Calculated properties

With HSE06-D3(BJ)//r²SCAN+rVV10, we obtain for the reaction SiH3Cl(g) → SiH3* + Cl* (dissociative adsorption) at the two atoms of one dimer (bare Si and bare Si) on otherwise saturated Cl/Si(001)-(2×1) surface (A_cell = 2.36 nm²) (remark: not checked against measurements) an energy of adsorption of the unreacted species (exothermic taken as negative) of -0.82 eV and a product energy relative to the isolated reactants of -2.55 eV.
With r²SCAN+rVV10, we obtain for the etch step (*Ge)(*GeH)(*Si)Si(OH) + HCl(g) → (*Ge)(*GeH)SiCl(OH) + *SiH (HCl breaking the Si-Si back bond) on Si0.5Ge0.5(100) surface with OH on the Si atom and H on the Ge atom of every dimer, on alternating sides of the dimer row (Si site with initial bond lengths Si–O 1.66 Å, Si–Si 2.36 Å, Si–Ge 2.40 and 2.47 Å, cleavage of the 2.36 Å bond, 1.22 nm² surface cell) (remark: not checked against measurements; one random arrangement of the alloy) an adsorption energy of the pre-reaction complex (negative if exothermic) of -0.49 eV and a ΔE (separated reactants → product) of -0.65 eV.
Calculations on the ligand transfer O* + SO2Cl2 → O-SO2Cl* + Cl*, which hands Cl to a top Si atom (originally bonded to 4 O) on amorphous SiO2 (1.4 free OH per nm²) (1.45 nm² slab cell) with r²SCAN+rVV10 (remark: not checked against measurements; one patch of a glass that a learned potential made; the site is in a strained three-membered ring; the surface is metastable, as it has a lower form) yield an adsorption energy of the unreacted molecule (negative = exothermic) of -0.63 eV, a ΔE_rxn (separated reactants → product) of -1.55 eV and a lowest reaction energy found among the sites, separated reactants to product of -1.71 eV.
With RPBE//r²SCAN+rVV10, we obtain for the reaction CH3(g) + H* → CH4(g) (abstraction by a radical) at a surface C atom on H-covered diamond(111) (in-plane supercell area 0.88 nm²) (remark: not checked against measurements) a precursor-state adsorption energy before reaction (negative = bound) of 0.05 eV, an energy of the separated products relative to the separated reactants of -0.44 eV, a reaction energy from separated reactants to adsorbed products, before desorption of -0.37 eV and an E_des (product) of -0.07 eV.
Calculations on the reaction Si3H8(g) → SiH(SiH3)2* + H* (dissociative adsorption) at the two atoms of one dimer (bare Ge and bare Ge) on otherwise H-saturated Ge(001)(2×1) (in-plane supercell area 2.56 nm²) with r²SCAN+rVV10 (remark: not checked against measurements) yield a precursor-state adsorption energy before reaction (negative = bound) of -0.59 eV and a reaction energy ΔE, separated reactants → product of -2.01 eV.
With r²SCAN+rVV10, we obtain for the reaction O-H* + Ru(EtCp)2 → O-Ru(EtCp)* + EtCpH (first ligand exchange) on hydroxylated α-Al2O3(0001), with 15.3 bridging OH per nm² (1.37 nm² cell) (remark: not checked against measurements) a precursor-state adsorption energy before reaction (negative = bound) of -1.06 eV, an energy of the separated products relative to the separated reactants of 1.37 eV, an energy of reaction from isolated reactants to isolated products, at the best site identified of 1.32 eV and a reaction energy from separated reactants to adsorbed products, before desorption of 2.06 eV.
Calculations on the reaction Ge2H6(g) → GeH3* + GeH3* (dissociative adsorption) at the two atoms of one dimer (bare Si and bare Si) on otherwise H-covered Si0.75Ge0.25(001)-2×1, strained to the lattice of Si (−1.0%) (2.36 nm² cell) with r²SCAN+rVV10 (remark: not checked against measurements; one random arrangement of the alloy) yield a precursor-state adsorption energy before reaction (negative = bound) of -0.53 eV and a reaction energy ΔE, separated reactants → product of -2.65 eV.
Calculations on the etch step (*N)2GeF2 + H2O(g) → (*N)GeF2(OH) + *NH (H2O breaking the Ge-N back bond; once the site has reacted with 1 HF; Ge in place of the reacting Si atom; the site also has a dative bond to *NH2) on β-Si3N4(0001) with surface group densities of 6.0 nm⁻² for NH2 and 6.0 nm⁻² for NH (A_cell = 1.50 nm²) with RPBE//r²SCAN+rVV10 (remark: not checked against measurements) yield an adsorption energy of the pre-reaction complex (negative if exothermic) of -0.25 eV and a ΔE (separated reactants → product) of 0.22 eV.
Calculations on the ligand transfer F* + BCl3 → Cl* + BFCl2, which hands Cl to a top Sn atom (originally bonded to 6 F) on SnF4 (001) (1.65 nm² slab cell) with r²SCAN+rVV10 (remark: not checked against measurements) yield an adsorption energy of the unreacted molecule (negative = exothermic) of -0.31 eV, a ΔE (separated reactants → separated products) of -0.90 eV, a reaction energy from the separated reactants to the adsorbed products, before desorption of -1.25 eV and a reaction energy of the product desorption step of 0.35 eV.
Calculations on the etch step (*C)3SiH + H2O(g) → (*C)3Si(OH) + H2(g) (H2O replacing H) on (0001) face of 4H-SiC with one hydrogen atom bonded to every surface silicon atom (A_cell = 0.98 nm²) with r²SCAN+rVV10 (remark: not checked against measurements; on the hexagonally stacked one of this polytype's two terraces) yield an adsorption energy of the pre-reaction complex (negative if exothermic) of -0.10 eV, a ΔE_rxn with reactants and products at infinite separation of -0.97 eV, a reaction energy from separated reactants to adsorbed products of -1.01 eV and an energy required to desorb the volatile reaction product of 0.04 eV.
With HSE06-D3(BJ)//r²SCAN+rVV10, we obtain for the reaction O-H* + ZnEt2 → O-ZnEt* + C2H6 (first ligand exchange) on hydroxylated HfO2 (monoclinic) (001), 7.6 bridging OH/nm^2 (in-plane supercell area 1.06 nm²) (remark: not checked against measurements) a precursor-state adsorption energy before reaction (negative = bound) of -1.20 eV, an energy of the separated products relative to the separated reactants of -2.12 eV, a reaction energy from separated reactants to adsorbed products, before desorption of -2.51 eV and an E_des (product) of 0.39 eV.
With HSE06-D3(BJ)//r²SCAN+rVV10, we obtain for the reaction AlCl3(g) + H* → AlCl2* + HCl(g) (exchange with a surface group; the molecule's Cl atom bonds to the surface group's H atom, and the rest of the molecule stays on the surface) at a surface N adatom on AlN(0001)-2×2, N adatom structure, H-covered (in-plane supercell area 1.00 nm²) (remark: not checked against measurements) a precursor-state adsorption energy before reaction (negative = bound) of -2.27 eV and an energy of the separated products relative to the separated reactants of -0.18 eV.
Calculations on the reaction TiCl4 → TiCl3* + Cl* (dissociative adsorption) on bare Ru(0001) (1.01 nm² cell) with RPBE//r²SCAN+rVV10 (remark: not checked against measurements) yield a precursor-state adsorption energy before reaction (negative = bound) of -0.90 eV.